Within PBEsol, a neutral germanium vacancy in Ir3Ge [I4/mcm, No. 140] (supercell size: 32 atoms, chemical potential limit: Ir-rich) is found to have a formation energy E_f of 2.97 eV.

Neutral antisite manganese on the molybdenum sublattice (site 1 of 3) in Nb6Mo5Mn [Immm, No. 71] (24 atoms per supercell, pure elements as reference) was studied in PBEsol, where its formation energy E_f equals 0.16 eV.

Within r²SCAN+SOC, a neutral In vacancy (site 1 of 2) in La2YIn3Te6 [C2/m] (36-atom cell, from the pure elements) (remark: doubtful: it includes the strain energy of another functional's geometry) is found to have a formation energy E_f of 0.34 eV.

A neutral nickel vacancy (next to 8 Ni and 4 Ta) in TaNi6In [P4/mmm, No. 123] (32 atoms per supercell, pure elements as reference) was studied in BEEF-vdW (remark: doubtful: it includes the strain energy of another functional's geometry), where its formation energy E_f equals 1.94 eV.

A neutral Ge vacancy in a sheet of NbGeTe4 (36-atom cell, from the pure elements) was studied in PET-OMat-S (machine-learned potential), where its formation energy E_f equals 0.63 eV.

Within r²SCAN+rVV10+SOC, neutral antisite selenium on the sulfur sublattice (next to 2 Ta and 1 W) in Ta3WS6Se2 [Imm2, No. 44] (24 atoms per supercell, pure elements as reference) (remark: doubtful: it includes the strain energy of another functional's geometry) is found to have a formation energy E_f of 0.53 eV.

Neutral antisite phosphorus on the arsenic sublattice (site 4 of 4) in In3Al3P2As4 [P3m1, No. 156] (48 atoms per supercell, pure elements as reference) was studied in SevenNet-l3i5 (machine-learned potential), where its formation energy E_f equals -0.25 eV.

Within PBEsol, a neutral Cl vacancy in Cs2SnCl2I2 [I4/mmm] (35-atom cell, from the pure elements) is found to have a formation energy E_f of 3.09 eV.

Within r2SCAN, a neutral niobium vacancy in ScNbSi [P4/nmm, No. 129] (24 atoms per supercell, pure elements as reference) is found to have a formation energy E_f of 2.26 eV.

Neutral antisite nickel on the zinc sublattice in LaNi4Zn2 [I4/mmm, No. 139] (28 atoms per supercell, pure elements as reference) was studied in r2SCAN, where its formation energy E_f equals 0.47 eV.

A neutral La interstitial in La2Pt3AuSi4 [P-4m2] (30-atom cell, from the pure elements) was studied in r2SCAN, where its formation energy E_f equals 4.78 eV.

A neutral aluminum vacancy (site 1 of 2) in V12Al3Sn [Pmmm, No. 47] (32 atoms per supercell, pure elements as reference) was studied in BEEF-vdW (remark: doubtful: it includes the strain energy of another functional's geometry), where its formation energy E_f equals 3.42 eV.